DFT results

Task: estimate the r2SCAN meta-GGA result for monoclinic MnCoAs<sub>6</sub> (manganese cobalt arsenide) (C2/m, No. 12).
Answer: largest sphere-integrated spin magnetic moment 2.87 μ_B, mean spin splitting ⟨ΔE<sub>s</sub>⟩ of the filled bands (topmost 1 eV) 0.073 eV, average spin splitting in the lowest 1 eV of unoccupied states 0.11 eV, max. current spin polarization P<sub>max</sub> 17 % and energy of the lowest competing magnetic order relative to the lowest altermagnetic order 32 meV per magnetic atom

Task: estimate the r2SCAN meta-GGA result for orthorhombic LaSc<sub>2</sub>Mg intermetallic (Immm, No. 71).
Answer: largest sphere-integrated spin magnetic moment 0.30 μ_B